DFT results

DFT (PBE) run on AlIn2N5ScY in Imm2, #44 finished: average nearest-neighbor distance around Y (CN = 6) = 2.367 angstrom
DFT (PBE) run on GaH2O4Y in Pm, #6 finished: average nearest-neighbor distance around Y (CN = 6) = 2.279 angstrom, average nearest-neighbor distance around Ga (CN = 6) = 2.084 angstrom
DFT (PBEsol) run on InN5Sc3Y in Cm, #8 finished: average nearest-neighbor distance around Y (CN = 6) = 2.346 angstrom, average nearest-neighbor distance around In (CN = 6) = 2.342 angstrom
DFT (PBEsol) run on In2N6Sc3Y in Pmmm, #47 finished: average nearest-neighbor distance around Y (CN = 6) = 2.317 angstrom
DFT (PBEsol) run on CaScSe2Te2Y in P2/m, #10 finished: average nearest-neighbor distance around Y (CN = 6) = 2.912 angstrom, average nearest-neighbor distance around Sc (CN = 6) = 2.842 angstrom
DFT (PBEsol) run on M'-YTaO4 in P2/c finished: average nearest-neighbor distance around Y (CN = 6) = 2.307 angstrom
r2SCAN meta-GGA run on Y3InGa2N6 in Cm finished: average nearest-neighbor distance around Y (CN = 6) = 2.385 angstrom
DFT (PBE) run on N3Sc2Y in C2/m, #12 finished: average nearest-neighbor distance around Y (CN = 6) = 2.363 angstrom
DFT (PBE) run on Y2ScIn2N5 in Immm finished: average nearest-neighbor distance around Y (CN = 6) = 2.398 angstrom
DFT (PBEsol) run on InN3ScY in Pmmm, #47 finished: average nearest-neighbor distance around Y (CN = 6) = 2.361 angstrom